Calculated properties

CaGaPt (11-20) in P-6m2, 6.4 Å thin film / HISS / electron work function: 3.6 eV
RbO2 in C2/c, (010) surface, 4.5 Å film / r²SCAN / electron work function: 3.5 eV
Al2GaMg2 (001) in P2/m, 13.8 Å thin film / HSE06 / electron work function: 4.2 eV
FeIr2Rh (100) in I4/mmm, 7.6 Å thin film / LDA / electron work function: 5.2 eV
BaFeSi3, film with its surfaces parallel to the (100) planes, roughly 8 angstroms thick, using the ordered phase's crystallographic axes, outermost iron atoms replaced by nickel / PBEsol / electron work function: 3.4 eV
La4OSn2 (100) in I4/mmm, 12.1 Å thin film / PBEsol / electron work function: 2.8 eV
LaMg8 (110) in I4/mmm, 20.3 Å thin film / r²SCAN / electron work function: 3.4 eV
Ir3Mn (11-20) in P-6m2, 4.0 Å thin film / LDA / electron work function: 5.0 eV
Hf4MnRh3 (110) in P4/mmm, 9.1 Å thin film / PBEsol / electron work function: 4.2 eV
InBi in P4/nmm, (101) surface, 3.5 Å film / HSE06 (remark: doubtful) / electron work function: 4.3 eV
NbPRu (010) in Pnma, 3.7 Å thin film / WC / electron work function: 4.3 eV
Se8Ta3W in Cm, ultrathin sheet, layer count 2 / HISS / electron work function: 5.7 eV
HfScSn (100) in P4/nmm, 6.3 Å thin film / r²SCAN / electron work function: 3.7 eV
Co3IrTe8 in C2/m, ultrathin sheet, 1 monolayer / rVV10 / electron work function: 5.0 eV
AlIn2Sb3 (010) in Cm, 11.5 Å thin film / PBEsol / electron work function: 4.4 eV
ScZn2Ga2 in I4/mmm, (100) surface, 5.9 Å film / HISS / electron work function: 4.5 eV
Al2LuNi (001) in Cmcm, 10.2 Å thin film / BLYP / electron work function: 3.4 eV
Al3V5 (100) in I-4m2, 3.7 Å thin film / r²SCAN / electron work function: 4.2 eV
AuCaGa2Pd (100) in P4/nmm, 6.3 Å thin film / HISS / electron work function: 3.7 eV
MgRu2Sc3 (110) in P4/mmm, 9.1 Å thin film / vdW-DF2 / electron work function: 3.4 eV
GeLa6Te5 (010) in C2/m, 6.7 Å thin film / r2SCAN+rVV10 / electron work function: 2.8 eV
Ta4MoC4 in I4/m, (100) surface, 13.8 Å film / r²SCAN / electron work function: 3.6 eV
AuMgSr2, film with its surfaces parallel to the (110) planes, roughly 8 angstroms thick, using the ordered phase's crystallographic axes, outermost gold atoms replaced by silver / r²SCAN / electron work function: 2.6 eV
YNbSi in I4/mmm, (001) surface, 15.5 Å film / r2SCAN+SOC / electron work function: 2.6 eV